First-principles data

r²SCAN+rVV10 run on Ag2SnBr4 in I4/mmm finished: net moment = 0.00 μB per atom
r2SCAN run on Pb2Sc14N10S3 in P-6m2 finished: volume = 14.7 Å³ per atom